Pb2SnGeCl8 (P2/m) / DFT (PBE) (remark: doubtful: the cell and its end members may not have kept one structure) / energy of mixing from PbSnCl4 and PbGeCl4 in the R-3m structure: 2.520 meV/atom